Simulation summary

gaseous TiCl(OH)⁺, doublet, cation of: chloro(hydroxo)titanium by ωB97X-D3(BJ) -> Ti-Cl internuclear distance 2.151 Å, Ti-O internuclear distance 1.727 Å, Cl-Ti-O bond angle 133 degrees
transition state for the gas-phase protolysis reaction TiCl₄ + H₂O₂ → Ti(OOH)Cl₃ + HCl, on the S = 0 spin surface by ωB97X-D3(BJ) -> length of the Ti-Cl bond being cleaved 2.60 Å, breaking-bond Ti-Cl MBO 0.55, length of the H-O bond being cleaved 1.31 Å, breaking-bond H-O MBO 0.33, r_Ti–O (forming bond) 2.03 Å, Mayer bond index for the forming Ti-O bond 0.93
gaseous TiCl(NMe2)2⁺, singlet, cation of: chlorobis(dimethylamido)titanium by ωB97X-D3(BJ) -> Ti-Cl internuclear distance 2.182 Å, min. Ti-N distance (centre to ligand) 1.804 Å, longest center-to-ligand Ti–N distance 1.816 Å, smallest Cl–Ti–N valence angle 116 degrees, largest ∠Cl–Ti–N 119 degrees, N–Ti–N valence angle 115 degrees
gaseous TiCl2(NMe2), name: dichloro(dimethylamido)titanium by ωB97X-D3(BJ) -> distance from the titanium centre to a ligand chlorine atom 2.232 Å, Ti-N internuclear distance 1.854 Å, Cl–Ti–Cl valence angle 125 degrees, Cl-Ti-N bond angle 118 degrees
reactant complex of the gas-phase protolysis TiCpCl3 + HCOOH → Ti(HCOO)CpCl2 + HCl, 2S+1 = 1 by ωB97X-D3(BJ) -> r(Ti–Cl) of the scissile bond 2.24 Å, Ti-Cl Mayer bond order (bond broken by the reaction) 1.01, r(H–O) of the scissile bond 0.98 Å, H-O Mayer bond order (bond broken by the reaction) 0.91, separation of the titanium and oxygen atoms between which the reaction forms a bond 3.84 Å, Ti-O MBO (bond formed on reaction) 0.02
ligand-exchange pathway from Ti(CH₃)Cl₃ + Al(CH₃)₃ to Ti(CH₃)₂Cl₂ + Al(CH₃)₂Cl in the gas phase by ωB97X-D3(BJ) -> distance between the Ti and Cl atoms of the reacting bond in the first reactant 2.17 Å, Mayer bond order of the first reactant's reacting titanium–chlorine bond 1.15, net charge on the Ti atom in reactant 1 by Hirshfeld partitioning 0.45 e, r(Al-C) for the reacting bond of reactant 2 1.96 Å, MBO of the reacting Al–C bond in reactant 2 1.05, Al Hirshfeld charge (reactant 2) 0.59 e
gaseous TiCl2(NMe2)⁺, singlet, cation of: dichloro(dimethylamido)titanium by ωB97X-D3(BJ) -> distance from the titanium centre to a ligand chlorine atom 2.140 Å, Ti-N internuclear distance 1.786 Å, Cl–Ti–Cl valence angle 122 degrees, Cl-Ti-N bond angle 116 degrees
gaseous TiCl(OH)3⁻, doublet, anion of: chlorotrihydroxotitanium by ωB97X-D3(BJ) -> Ti-Cl internuclear distance 2.393 Å, min. Ti-O distance (centre to ligand) 1.889 Å, longest center-to-ligand Ti–O distance 1.922 Å, smallest Cl–Ti–O valence angle 97 degrees, largest ∠Cl–Ti–O 111 degrees, minimum bond angle θ(O–Ti–O) 109 degrees
intermediate species in the vapor-phase ligand exchange of TiCl₄ with AlI₃ producing TiCl₃I and AlClI₂, singlet, with both the reactant and the product bonds by ωB97X-D3(BJ) -> r(Ti–Cl) of the scissile bond 2.53 Å, Ti-Cl Mayer bond order (bond broken by the reaction) 0.55, r(Al–I) of the scissile bond 2.59 Å, Al-I Mayer bond order (bond broken by the reaction) 0.68, separation of the titanium and iodine atoms between which the reaction forms a bond 2.71 Å, Ti-I MBO (bond formed on reaction) 0.82
gaseous TiCl3(OSiMe3) by PBE0-D3(BJ) -> Ti-Cl bond distance, center to ligand 2.190 Å, Ti-O bond distance, center to ligand 1.724 Å, IAO charge on the central Ti 1.28 e, q(Ti) of the central atom from Bader analysis 2.15 e
first-order saddle point along the gas-phase silylation pathway from TiCl₄ + SiH₂Cl₂ to Ti(SiHCl₂)Cl₃ + HCl, on the S = 0 spin surface by ωB97X-D3(BJ) -> length of the Ti-Cl bond being cleaved 2.48 Å, breaking-bond Ti-Cl MBO 0.61, length of the H-Si bond being cleaved 1.98 Å, breaking-bond H-Si MBO 0.14, r_Ti–Si (forming bond) 2.67 Å, Mayer bond index for the forming Ti-Si bond 0.72
gaseous TiCl⁺, triplet, cation of: titanium monochloride by ωB97X-D3(BJ) -> Ti-Cl internuclear distance 2.174 Å
the reactant complex of the gas-phase protolysis TiCl4 + CH3OH → Ti(CH3O)Cl3 + HCl, singlet by ωB97X-D3(BJ) -> r(Ti–Cl) of the scissile bond 2.21 Å, Ti-Cl Mayer bond order (bond broken by the reaction) 1.07, r(H–O) of the scissile bond 0.97 Å, H-O Mayer bond order (bond broken by the reaction) 0.94, separation of the titanium and oxygen atoms between which the reaction forms a bond 2.23 Å, Ti-O MBO (bond formed on reaction) 0.31
gaseous TiCl(NH2), name: amidochlorotitanium by ωB97X-D3(BJ) -> Ti-Cl internuclear distance 2.261 Å, Ti-N internuclear distance 1.919 Å, Cl-Ti-N bond angle 141 degrees
encounter complex of TiCl₄ and (CH₃)₂NNH₂ in the gas-phase protolysis yielding Ti(CH₃N(CH₃)NH)Cl₃ and HCl, 2S+1 = 1 by ωB97X-D3(BJ) -> r(Ti–Cl) of the scissile bond 2.21 Å, Ti-Cl Mayer bond order (bond broken by the reaction) 1.06, r(H–N) of the scissile bond 1.02 Å, H-N Mayer bond order (bond broken by the reaction) 0.97, separation of the titanium and nitrogen atoms between which the reaction forms a bond 2.34 Å, Ti-N MBO (bond formed on reaction) 0.43
reactant complex of the gas-phase insertion TiCpCl3 + SiCl2 → Ti(SiCl3)CpCl2, 2S+1 = 1 by ωB97X-D3(BJ) -> r(Ti–Cl) of the scissile bond 2.27 Å, Ti-Cl Mayer bond order (bond broken by the reaction) 0.90, separation of the titanium and silicon atoms between which the reaction forms a bond 4.31 Å, Ti-Si MBO (bond formed on reaction) 0.00, separation of the silicon and chlorine atoms between which the reaction forms a bond 2.70 Å, Si-Cl MBO (bond formed on reaction) 0.29
the transition state of the gas-phase ligand exchange TiCpCl3 + AlH3 → TiHCpCl2 + AlH2Cl, singlet path, step 2 of 2 by ωB97X-D3(BJ) -> r(Ti–Cl) of the scissile bond 3.51 Å, Ti-Cl Mayer bond order (bond broken by the reaction) 0.08, r(Al–H) of the scissile bond 1.76 Å, Al-H Mayer bond order (bond broken by the reaction) 0.32, separation of the titanium and hydrogen atoms between which the reaction forms a bond 1.72 Å, Ti-H MBO (bond formed on reaction) 0.64
ligand-exchange pathway from TiCl₄ + SiH₂Cl₂ to TiHCl₃ + SiHCl₃ in the gas phase by ωB97X-D3(BJ) -> distance between the Ti and Cl atoms of the reacting bond in the first reactant 2.16 Å, Mayer bond order of the first reactant's reacting titanium–chlorine bond 1.20, net charge on the Ti atom in reactant 1 by Hirshfeld partitioning 0.42 e, r(Si-H) for the reacting bond of reactant 2 1.47 Å, MBO of the reacting Si–H bond in reactant 2 0.94, Si Hirshfeld charge (reactant 2) 0.35 e
gas-phase protolysis Ti(N(CH3)2)4 + HCl → Ti(N(CH3)2)3Cl + HN(CH3)2 by ωB97X-D3(BJ) -> r(Ti–Cl) for the bond formed in the first product 2.28 Å, Mayer bond order (MBO) of the newly formed Ti–Cl bond in the first product 0.99, q_Hirshfeld(Ti) in product 1 0.45 e, d(H–N) of the new bond in the second product 1.01 Å, second-product Mayer bond order for the newly created H–N bond 0.98
gaseous TiCl2(OEt), name: dichloro(ethoxo)titanium by ωB97X-D3(BJ) -> distance from the titanium centre to a ligand chlorine atom 2.226 Å, Ti-O internuclear distance 1.750 Å, Cl–Ti–Cl valence angle 123 degrees, smallest Cl–Ti–O valence angle 117 degrees, largest ∠Cl–Ti–O 120 degrees
gas-phase silylation TiCpCl3 + Si2H6 → Ti(SiH3)CpCl2 + SiH3Cl by ωB97X-D3(BJ) -> distance between the Ti and Cl atoms of the reacting bond in the first reactant 2.21 Å, Mayer bond order of the first reactant's reacting titanium–chlorine bond 1.14, net charge on the Ti atom in reactant 1 by Hirshfeld partitioning 0.35 e, Si–Si distance of the second reactant's reacting bond 2.33 Å, Mayer bond order (MBO) of the second reactant's reacting Si–Si bond 0.95, Hirshfeld charge q(Si) at the reaction centre of the second reactant 0.2 e
gas-phase ligand exchange Ti(N(CH3)2)4 + AlCl3 → Ti(N(CH3)2)3Cl + Al(N(CH3)2)Cl2 by ωB97X-D3(BJ) -> r(Ti–Cl) for the bond formed in the first product 2.28 Å, Mayer bond order (MBO) of the newly formed Ti–Cl bond in the first product 0.99, q_Hirshfeld(Ti) in product 1 0.45 e, d(Al–N) of the new bond in the second product 1.75 Å, second-product Mayer bond order for the newly created Al–N bond 1.25, Hirshfeld partial charge q(Al) in the second product 0.55 e
gaseous TiCl3(NMe2)⁻, doublet, anion of: trichloro(dimethylamido)titanium by ωB97X-D3(BJ) -> distance from the titanium centre to a ligand chlorine atom 2.322 Å, Ti-N internuclear distance 1.901 Å, minimum bond angle θ(Cl–Ti–Cl) 109 degrees, maximum bond angle θ(Cl-Ti-Cl) 114 degrees, smallest Cl–Ti–N valence angle 104 degrees, largest ∠Cl–Ti–N 110 degrees
transition state of the gas-phase ligand exchange TiCpCl3 + Al(CH3)3 → Ti(CH3)CpCl2 + Al(CH3)2Cl, step 2 of 2 on the singlet surface by ωB97X-D3(BJ) -> r(Ti–Cl) of the scissile bond 3.01 Å, Ti-Cl Mayer bond order (bond broken by the reaction) 0.25, r(Al–C) of the scissile bond 2.42 Å, Al-C Mayer bond order (bond broken by the reaction) 0.24, separation of the titanium and carbon atoms between which the reaction forms a bond 2.15 Å, Ti-C MBO (bond formed on reaction) 0.98